Computed values

Task: estimate the DFT-PBEsol result for Y5GeS4 (space group I4/m).
Answer: energy of formation -1.95 eV per atom